Relaxed structures from a DFT study of an ordered monolayer of the alkene C20H40 (C-H* + R-CH=CH2 → C-CH2CH2R*, R = octadecyl) on diamond(111), with one H on each top C atom

They can include metastable forms, forms that only their symmetry keeps from distorting, and reference structures, such as a clean host or a free molecule. Many lattices were held, and may come from another functional. Learned potentials proposed many of the starting structures, and made any amorphous part.

A slab (50 C and 50 H atoms), relaxed in rev-vdW-DF2 with the first 15 atoms held:
100
Lattice="-6.2885 2.1784 0 0 -4.3568 0 0 0 54" pbc="T T F"
H -1.258 -3.631 1
H -5.031 -1.452 1
H -2.515 -1.452 1
H 0 -1.452 1
H -3.773 0.726 1
C -1.258 -3.631 2.101
C -5.031 -1.452 2.101
C -2.515 -1.452 2.101
C 0 -1.452 2.101
C -3.773 0.726 2.101
C -3.773 -2.178 2.614
C -1.258 -2.178 2.614
C -5.031 0 2.614
C -2.515 0 2.614
C 0 0 2.614
C -6.287 -2.178 4.161
C -3.776 -2.177 4.159
C -1.255 -2.179 4.157
C -5.031 0.001 4.168
C -2.518 -0.001 4.158
C -2.516 -2.902 4.66
C -6.283 -0.73 4.681
C -3.779 -0.73 4.682
C -1.257 -0.726 4.666
C -5.031 1.458 4.686
C -2.515 -2.901 6.192
C -0.003 -2.909 6.24
C -3.776 -0.729 6.242
C -1.258 -0.726 6.208
C -5.031 1.455 6.25
C -1.274 -3.63 6.692
C -2.505 -1.455 6.7
C -0.008 -1.457 6.712
C -3.758 0.73 6.697
C -5.044 -1.45 6.806
H -1.342 -3.623 7.791
H -2.455 -1.466 7.811
H -0.037 -1.475 7.814
H -3.68 0.742 7.797
C -4.943 -1.426 8.39
H -4.151 -2.139 8.656
H -4.523 -0.454 8.69
H -0.412 -0.37 9.148
C -6.068 -1.689 9.417
H -0.461 -3 9.488
H -4.619 -2.684 10.669
C -5.478 -1.996 10.803
H -0.654 -1.34 11.201
H -5.064 -1.078 11.265
H -1.85 -3.447 11.471
C -0.197 -0.489 11.742
C -1.312 0.4 12.294
H -2.841 -1.116 12.479
H -5.948 1.244 12.598
H -0.866 -3.154 12.911
C -2.313 -0.396 13.133
H -3.849 1.129 13.153
H -4.934 -0.988 13.936
H -1.76 -1.011 13.871
C -3.334 0.466 13.874
H -2.803 -3.215 14.572
C -4.367 -0.354 14.646
H -5.856 1.213 14.797
H -3.845 -1.059 15.322
H -0.65 -3.149 15.475
C -5.345 0.491 15.462
C -0.102 -2.519 16.203
H -4.781 1.107 16.189
H -1.629 -0.988 16.309
H -5.881 -1.048 16.885
H -2.66 -3.182 17.047
C -1.104 -1.68 16.997
H -0.558 -1.032 17.711
C -2.131 -2.516 17.757
H -3.686 -1.012 17.818
H -1.606 -3.191 18.461
C -3.154 -1.679 18.525
H -4.703 1.169 18.596
H -2.624 -1.006 19.227
C -4.172 -2.516 19.298
H -5.734 -1.02 19.356
H -3.64 1.174 20.002
C -5.193 -1.676 20.065
H -0.435 -1.024 20.17
H -4.66 -0.992 20.754
H -1.487 -3.208 20.895
C -6.199 1.847 20.857
C -0.94 -3.849 21.613
H -5.657 1.2 21.574
H -2.464 -1.025 21.732
H -0.417 -3.154 22.296
C -1.942 -0.325 22.413
H -3.495 1.173 22.433
H -1.395 -0.961 23.135
C -2.973 0.521 23.159
H -4.546 -0.991 23.268
H -2.448 -3.152 23.85
C -4.001 -0.302 23.935
H -4.744 0.345 24.429
H -3.516 -0.913 24.714

A slab (50 C and 50 H atoms), relaxed in rev-vdW-DF2 with the first 15 atoms held:
100
Lattice="-6.2885 2.1784 0 0 -4.3568 0 0 0 54" pbc="T T F"
H -1.258 -3.631 1
H -5.031 -1.452 1
H -2.515 -1.452 1
H 0 -1.452 1
H -3.773 0.726 1
C -1.258 -3.631 2.101
C -5.031 -1.452 2.101
C -2.515 -1.452 2.101
C 0 -1.452 2.101
C -3.773 0.726 2.101
C -3.773 -2.178 2.614
C -1.258 -2.178 2.614
C -5.031 0 2.614
C -2.515 0 2.614
C 0 0 2.614
C -6.286 -2.178 4.159
C -3.776 -2.177 4.16
C -1.255 -2.18 4.156
C -5.031 0.001 4.168
C -2.518 -0.001 4.157
C -2.516 -2.903 4.661
C -6.283 -0.731 4.68
C -3.779 -0.729 4.684
C -1.257 -0.726 4.662
C -5.031 1.458 4.687
C -2.514 -2.902 6.195
C -0.003 -2.91 6.238
C -3.775 -0.728 6.246
C -1.258 -0.725 6.197
C -5.033 1.455 6.254
C -1.272 -3.634 6.691
C -2.5 -1.454 6.695
C -0.014 -1.457 6.705
C -3.758 0.733 6.706
C -5.046 -1.453 6.806
H -1.326 -3.641 7.794
H -2.427 -1.459 7.803
H -0.072 -1.468 7.803
H -3.682 0.753 7.807
C -4.932 -1.387 8.387
H -3.983 -1.877 8.629
H -4.76 -0.333 8.654
H -6.162 1.408 9.37
H -0.576 -3.511 9.462
C -5.907 -1.882 9.476
H -3.851 1.06 10.533
H -3.117 -1.691 10.637
C -5.291 -1.701 10.877
C -3.906 -2.333 11.078
H -5.24 -0.624 11.132
H -5.989 -2.148 11.607
H -2.067 0.286 12.185
H -1.43 -2.437 12.43
C -3.588 -2.579 12.553
C -2.194 -3.153 12.796
H -4.345 1.085 12.971
H -3.701 -1.633 13.12
H -0.353 -0.558 13.907
H -6.067 -1.092 14.216
C -1.931 -3.48 14.266
C -0.529 -4.021 14.537
H -2.681 0.137 14.612
H -2.1 -2.573 14.879
H -4.916 0.818 15.61
H -4.437 -1.885 16.012
C -0.288 -0.029 16.002
H -1.007 -0.817 16.305
C -5.153 1.669 16.28
H -0.511 -3.51 16.642
H -3.206 -0.006 17.326
C -4.923 1.247 17.731
H -2.799 -2.706 17.789
H -5.614 0.417 17.984
C -3.487 0.812 18.018
H -5.196 -2.275 18.406
H -1.528 -0.869 19.058
H -1.149 -3.57 19.548
C -3.268 0.354 19.459
H -3.947 -0.495 19.679
C -1.829 -0.064 19.757
H -3.565 1.165 20.153
H -6.157 0.432 20.808
C -1.622 -0.536 21.196
H -5.795 -2.269 21.315
H -2.298 -1.391 21.399
C -0.183 -0.948 21.508
H -1.934 0.266 21.892
H -4.532 -0.471 22.588
C -6.285 0.749 22.947
H -0.677 -2.284 23.134
H -4.169 1.183 23.096
C -4.854 0.332 23.281
H -0.317 -0.63 23.644
H -2.922 -1.384 24.393
C -4.689 -0.149 24.724
H -5.378 -0.996 24.902
H -2.557 0.271 24.928
C -3.259 -0.571 25.057
H -5.01 0.656 25.412
H -3.168 -0.926 26.095
